Calculated properties

Crystal & Functional & Relative energy of the lower-edge step site (terrace = 0) [eV] \\
\hline
single Sn adatom at a densely packed step edge of Ag(100) & r2SCAN+rVV10 & -0.292 \\